compound; space group; theory; remark; energy of mixing ΔE_mix (reference states: MoNi₂Si₃ and WNi₂Si₃, both in space group Pmc21) [meV/atom]
molybdenum tungsten nickel silicide (MoWNi₄Si₆); Pm, monoclinic; HSE12s; doubtful: it includes the strain energy of another functional's geometry; 0.024